We ran DFT-r2SCAN on Zn<sub>2</sub>Co<sub>3</sub>IrS<sub>8</sub>(210) (P-43m) (spin-paired calculation) (remark: may be polar) and found that its surface energy σ is 1.17 J/m2.